First-principles data

Compound & Space group & System & lab value & Method & Remark & Result \\
\hline
Hf6AuAs2 & P-62m & (10-10) surface, 6.4 Å film & - & r²SCAN & - & mean nearest-neighbour (NN) spacing 2.787 angstrom; slab thickness between the outermost nuclei 4.775 angstrom; minimum interatomic distance 2.763 angstrom \\
Ir2In3 & - & (0001) film, about 11 Å thick, with Cd for the outermost In & - & LDA & - & density of states within about 0.2 eV of the Fermi energy 0.454 states/eV per atom \\
Ta$_2$Nb$_3$Ru & Cmmm & (0 1 0) face, film thickness 13.6 Å & - & BEEF-vdW & doubtful: it includes the strain energy of another functional's geometry & surface energy σ 2.44 J/m^2 \\
Sn$_3$O$_4$ & Pbam & - & Sn3O4 (phase not stated): optical gap = 2.62 eV (hydrothermally grown microspheres) & GW (G₀W₀@r2SCAN) & - & theoretical E$_g$ 1.82 eV \\